First-principles data

PET-OMat-S (machine-learned potential) gives Ba2InPO6 (space group Fm-3m, #225) (remark: without LO-TO splitting) a top zone-centre optical mode of 687 cm⁻¹. HSE06+D3(BJ) gives ZrNbSe4 (space group P2/m, #10) (remark: without LO-TO splitting) a top zone-centre optical mode of 304 cm⁻¹.